Calculated properties

boron carbide [Cm, no. 8], I-for-C substitution, on the 2a site with 4 B neighbours at a mean 1.56 Å by HSE06 (remark: this charge state isn't settled) -> dNN(I–B) at q = -3 2.06 Å, I off-site displacement, q = -3 0.57 Å